{"formula": "MgHfZn11", "sg": "P-1, no. 2", "case": "silver atom occupying a zinc lattice site (site 5 of 7), on 1 of 22 sublattice sites", "xc": "HISS", "average DOS within approximately ±0.4 eV of the Fermi level [states/eV per atom]": 0.193}